DFT results

crystal  symmetry  functional  K$_0$ [GPa]
RbLi2InCl6  R-3  PET-OMAD-S+D3(BJ) (machine-learned potential)  19
Fe$_2$Ni$_3$Cu  P4/mmm  EAM (force field)  139